Computed values

linear response in r2SCAN predicts that CuPd$_{2}$Zr (Pmmn, orthorhombic) (spin-orbit: if heavy) has an electron-phonon coupling strength from r²SCAN with any correction for spin-orbit interaction of 0.22. linear response in r2SCAN gives Y5Al2O2 (Imma) an electron-phonon coupling strength from r²SCAN with any correction for spin-orbit interaction of 0.46. linear response in r2SCAN gives Be$_{3}$Ti$_{5}$ (P4/mmm, tetragonal) an electron-phonon coupling strength from r²SCAN with any correction for spin-orbit interaction of 0.45. linear response in r2SCAN predicts that Nd5AsS5 (C2/m) has an electron-phonon coupling strength from r²SCAN with any correction for spin-orbit interaction of 0.30. linear response in r2SCAN predicts that N$_{3}$Y$_{4}$ (R-3m, rhombohedral) has an electron-phonon coupling strength from r²SCAN with any correction for spin-orbit interaction of 0.21. linear response in r2SCAN gives InNi$_{2}$Sc$_{4}$Si$_{4}$ (C2/m, monoclinic) an electron-phonon coupling strength from r²SCAN with any correction for spin-orbit interaction of 0.23. linear response in r2SCAN gives CsCl-type MgRh an electron-phonon coupling strength from r²SCAN with any correction for spin-orbit interaction of 0.18.